First-principles data

amorphous SiO2 surface with an OH density of 4.1 nm⁻², reaction C5H13O2Si* + H2O → C5H14O3Si + H* at a full inhibitor layer of trimethoxy(propyl)silane (bound by Si(nPr)(OMe)3 + H* → SiC5H13O2* + CH4O; 2.8 per nm²), 1.45 nm² supercell, gas pressure 10 Pa; transition-state theory on ωB97M-V//r²SCAN+rVV10 (remark: r2SCAN+rVV10 missed its lab check on layers' densities and losses; one patch of a glass that a learned potential made; the loss may only thin the layer; the slab has a lower form); log10 of the net rate per site in s⁻¹ at 150 °C, ignoring competing reactions -12.2; log10 of the net rate per site in s⁻¹ at 250 °C, ignoring competing reactions -9.8; log10 of the net rate per site in s⁻¹ at 350 °C, ignoring competing reactions -8.3; log10 of the net rate per site in s⁻¹ at 450 °C, ignoring competing reactions -7.1
β-phase Si3N4(0001) covered by 6.0 OH and 6.0 NH per nm², reaction O-H* + HfCpCl3 → O-Hf(C5H5)Cl2* + HCl (HfCpCl3 = trichloro(cyclopentadienyl)hafnium), 1.50 nm² supercell, gas pressure 10 Pa; transition-state theory on r²SCAN+rVV10 (remark: this method missed its lab check on sticking probabilities; includes a surface proton's move; the slab has a lower form); log10 of the net rate per site in s⁻¹ at 150 °C, ignoring competing reactions -0.5; log10 of the net rate per site in s⁻¹ at 250 °C, ignoring competing reactions -0.7; log10 of the net rate per site in s⁻¹ at 350 °C, ignoring competing reactions -0.9; log10 of the net rate per site in s⁻¹ at 450 °C, ignoring competing reactions -1.0